DFT results

When fcc Ir Σ11 (113)[1-10] symmetric tilt grain boundary containing Mn solute (lowest-energy site, one solute atom per 0.86 nm²) is calculated with r²SCAN, the nearest Ir neighbor distance of the Mn solute is 2.53 angstrom, the q_Bader of the Mn solute is 1.00 e, the Hirshfeld magnetic moment of the Mn solute is 3.46 μ_B and the Voronoi cell volume of the Mn solute is 14.5 Å3.
When Mn substituting for Ir at the Σ5 (310)[001] symmetric tilt grain boundary in CsCl-type IrAl (most stable site, one solute atom per 0.85 nm²) is calculated with r²SCAN, the nearest Ir neighbor distance of the Mn solute is 2.46 angstrom, the nearest Al neighbor distance of the Mn solute is 2.63 angstrom, the q_Bader of the Mn solute is 0.49 e, the Hirshfeld magnetic moment of the Mn solute is 3.64 μ_B and the Voronoi cell volume of the Mn solute is 15.3 Å3.